Calculated properties

## rutile GeO2, Tc at the Ge position (TcGe), charge +1, spin 1, about C2h symmetry, nucleus: Ge with 6 O at 1.85 to 1.91 Å, 3.48 Å from the atom with the most spin, mean of 4 alike
DD-PBE0 on HSE06 geometries results
remark: the ground state is unsure
quadrupole coupling eQVzz/h of ⁷³Ge: 15.3 MHz
net spin on the atom (in its Voronoi cell): 0.003 electrons

## cubic diamond (C), pair made of a C self-interstitial and Ge at a substitutional site (C(i)–Ge(C)), charge +1, spin 1/2, about C1 symmetry, nucleus: Ge with 4 C at 1.78 to 1.82 Å, part of the defect, 2.38 Å from the atom with the most spin
HSE results
quadrupole coupling eQVzz/h of ⁷³Ge: -28.4 MHz
field-gradient asymmetry η: 0.13
net spin on the atom (in its Voronoi cell): 0.009 electrons
net s spin on the atom (in its PAW sphere): -0.001 electrons
net p spin on the atom (in its PAW sphere): -0.011 electrons
net d spin on the atom (in its PAW sphere): 0.020 electrons